{"formula": "NaCa2AsO", "sg": "P4/mmm", "xc": "PBEsol", "remark": "without LO-TO splitting", "maximum zone-center phonon frequency (no LO-TO splitting) [1/cm]": 453}